First-principles data

At the r2SCAN with half a core hole level, a hydroxyl's O at interstitial H (charge +1) in low-density non-crystalline InGaZnO4 (mass density 5.24 g/cm³) (remark: such values missed their lab check; a learned potential made the glass; some sites aren't minima in HSE06; some sites include a lasting rearrangement of the glass) shows an onset of the O K-edge absorption (where the cross-section reaches 0.25 Mb, with 1 eV broadening, calibrated to ZnO's measured peak, mean over 36 sites) of 533.73 eV, an onset of the O K-edge absorption (where the cross-section reaches 0.25 Mb, with 1 eV broadening, calibrated to ZnO's measured peak, lowest of 36 sites) of 532.63 eV, an onset of the O K-edge absorption (where the cross-section reaches 0.25 Mb, with 1 eV broadening, calibrated to ZnO's measured peak, highest of 36 sites) of 534.84 eV, a scatter (1σ) of the onset of the O K-edge absorption (over 36 sites) of 0.55 eV, an onset of the O K-edge absorption (where the cross-section reaches 0.25 Mb, with 1 eV broadening, calibrated to ZnO's measured peak, mean over the 5 sites where it's bonded to 1 Ga and 1 Zn) of 534.26 eV and an onset of the O K-edge absorption (where the cross-section reaches 0.25 Mb, with 1 eV broadening, calibrated to ZnO's measured peak, mean over the 4 sites where it's bonded to 2 In) of 533.06 eV. According to optB88-vdW//rev-vdW-DF2, the reaction Al(CH3CH(CH2)CH3)Cl2* → AlCl2* + CH3CH(CH2)CH3* on Al/Cu-terminated η2-CuAl(001) (axes b < c < a) (remark: this method puts whole depositions too far uphill) has a reaction energy (each species adsorbed separately) of 0.24 eV. According to PBEsol on HSE06 geometries, a Ca(Hf)-Si(Hf) pair in monoclinic HfO2 in P21/c (charge -1, spin 1/2, about C1 symmetry, nucleus: Ca with 7 O at 2.19 to 2.78 Å, part of the defect, 2.78 Å from the atom with the most spin) (remark: this charge is never the stable one) has a quadrupole coupling eQVzz/h of ⁴³Ca of -5.77 MHz and a net spin on the atom (in its Voronoi cell) of 0.004 electrons. According to r2SCAN+rVV10, the band of the symmetric Mo-C stretch of CH2 bonded to three Mo (mixed with the rock of CH2 bonded to three Mo; 2 modes per cell) at the reacting site after the step Me* → CH2* + H* (earlier: Me is adsorbed alone) on Mo(110) with no preadsorbed species (1.1 nm² cell) (remark: such values missed their lab check in r2SCAN+rVV10; the product may have lower forms) has a harmonic wavenumber of the band's lowest mode of 506 cm-1 and a harmonic wavenumber of the band's highest mode of 532 cm-1. According to harmonic transition-state theory on r2SCAN+rVV10//rev-vdW-DF2, the reaction CH3* → CH2* + H* on Si-terminated MnP-type RhSi(011) (axes b < a < c) precovered with 8.8 CH3 per nm² (1.58 nm² cell) (remark: the same calculation in rev-vdW-DF2 missed its lab check on clean surfaces' barriers; the layer rearranges into a lower form than its reference; the layer has a lower arrangement that the search missed; counts from the reactant's rearranged layer; the search may have missed a lower arrangement of the layer) has a log10 of the forward rate constant in s⁻¹ (200 °C) of 5.2, a log10 of the forward rate constant in s⁻¹ (300 °C) of 6.5 and a log10 of the forward rate constant in s⁻¹ (400 °C) of 7.5. According to rev-vdW-DF2, the band of the symmetric Ge-H stretch of GeH3 bonded to Si (2 modes per cell) at the reacting site after the step Ge2H6(g) → GeH3* + GeH3* (at an adatom and the nearest rest atom (bare Si and bare Si)) on clean Si(111)-2 × 2 bearing adatoms (1.5 nm² cell) (remark: the product may have lower forms) has a harmonic wavenumber (intensity-weighted mean) of 2035 cm-1. At the r2SCAN ΔSCF on r2SCAN+rVV10 geometries level, a Zr atom (in Cl3Zr; bonded to 3 Cl, and to 2 O of the surface) of reacted ZrCl4 (split into Cl3HOZr (with OH from the slab, on O) and Cl (on Ge)) on dimerized Ge(100) (2×1) fully covered by OH/H pairs, one per dimer, with the OH groups in line along one side of the row (coverage 0.78 per nm²) (remark: not checked against measurements; other products may be lower; less sure for a transition metal in a compound) shows an initial-state part of the Zr 3d5/2 shift (relative to Zr bonded to 4 Cl in gaseous ZrCl4) of -1.11 eV. At the DFT (LDA) level, Ruddlesden-Popper Sr3Zr2O7 ((001) film at 0% biaxial strain, space group Cmc21, the ideal Ruddlesden-Popper cell's axes a ≤ b) (remark: the same calculation in r2SCAN+rVV10 missed its lab check; r2SCAN+rVV10 missed a lab check of how strain shifts anatase's soft mode) shows a soft-mode frequency along a of 95 cm-1, a soft-mode frequency along b of 95 cm-1, a soft-mode share of the ionic permittivity along a of 0.12 and a soft-mode share of the ionic permittivity along b of 0.12.